MgAlCrS₄ (Imma, orthorhombic)
functional: r2SCAN+rVV10
modulus of rigidity: 38 GPa
E: 100 GPa

Na₂SnSe₃ (P2₁/c, monoclinic)
functional: r2SCAN
modulus of rigidity: 9 GPa
E: 23 GPa